Simulation summary

compound	space group	case	method	remark	electron effective mass [m_e]	expt.
zirconium platinum sulfide ZrPtS4	P2/m	-3% biaxial strain in the (100) plane	PBE+rVV10L	doubtful	0.63	-
vacancy-ordered double perovskite Rb2SnBr6	Fm-3m	-2.25% biaxial strain in the (001) plane	GLLB-SC	-	0.39	-
ordered Hf0.25Zr0.75Se2	I-42m	-	r2SCAN meta-GGA	-	0.27	-
Hf1 K1 La1 O6 Pb1	F-43m	-	DFT (PBEsol)	-	0.43	-
hexagonal ZnSe	-	at 2 GPa	DFT (PBE)	-	0.10	ZnSe (phase not stated) at ambient pressure: electron mass 0.16 m_e (4.2 K, photoluminescence)
S3 Se1 Sn1 Zr1	P3m1	-0.75% biaxial strain in the (0001) plane	r2SCAN+D3(BJ)	-	0.55	-
ordered Ge1.5Sn1.5N4	P-6	-	r2SCAN meta-GGA	-	0.18	-
ordered GeSe0.5Te0.5	-	2D sheet	rev-vdW-DF2	doubtful	0.35	-
titanium platinum sulfide TiPtS4	P2/m	-	rev-vdW-DF2	doubtful	0.40	-
lead zirconium tin oxide Pb2ZrSnO6	P4mm	-1.2% uniaxial strain along [001]	DFT (PBEsol)	-	0.34	-
LuGa2AlS6	R3	+3% biaxial strain in the (0001) plane	DFT (PBEsol)	-	0.19	-
magnesium zinc oxide MgZn5O6	P3m1	-1% biaxial strain in the (0001) plane	PBE+D3	doubtful: the differences between the cells may be largely numerical noise or rounding	0.20	-